DFT results

## lithium magnesium borate (space group C2/c, #15)
DFT (r2SCAN) results
density: 2.65 g/cm³

## MgTl2Bi (space group P4/mmm, #123)
DFT (r2SCAN) results
volume: 28.7 Å³/atom

## In3AlSe5S (space group P3_1, #144)
r²SCAN+rVV10 results
volume: 27.3 Å³/atom

## clinopyroxene zinc metasilicate (space group C2/c, #15)
r²SCAN+rVV10 results
energy of formation: -2.50 eV/atom
measured: formation enthalpy -1262 kJ/mol, or -2.616 eV/atom (monoclinic, 298 K)

## RbTlCl2 (space group Fm-3m)
DFT (r2SCAN) results
electronic permittivity: 3.62

## antiperovskite Ti3InN
r²SCAN+rVV10 results
energy of formation: -1.01 eV/atom

## antimony(III) bromide (space group P31c, #159)
r²SCAN+D3 results
theoretical band gap: 2.78 eV

## GaGeTe2 (space group R3m, #160)
r²SCAN+rVV10 results
volume: 29.1 Å³/atom

## Th2N2S (space group P-3m1)
DFT (r2SCAN) results
net moment: 0.00 μB/atom

## Li2Ti4N5 (space group C2/m, #12)
DFT (r2SCAN) results
net moment: 0.00 μB/atom

## Tb6MgO6Cl8 (space group P-4m2, #115)
r²SCAN+rVV10 results
volume: 18.1 Å³/atom

## La2Lu3Pd2Ag2 (space group I4/mmm, #139)
DFT (r2SCAN) results
net moment: 0.00 μB/atom